DFT results

With r²SCAN, we obtain for an isolated sheet of AsP5 (remark: doubtful) an EA of 4.1 eV.